First-principles data

LDA run on Zr5Si3N in P63/mcm, Sb substituting for Si, 1 in 12 (remark: doubtful: it includes the strain energy of another functional's geometry) finished: substitution energy E_sub = 0.45 eV